* diamond(111), with one H on each top C atom, after adsorbing 9.1 O per nm², 0.88 nm² cell: r²SCAN+rVV10 (remark: from a provisional projection) ⟨ICOHP⟩_O–C for added O bonded to 1 C and 1 H -11.27 eV, ICOBI O–C bond order averaged over added O with 1 C and 1 H neighbors 0.93, ⟨ICOHP⟩_O–H for added O bonded to 1 C and 1 H -9.10 eV, mean ICOBI bond order per O–H bond for added O bonded to 1 C and 1 H 0.70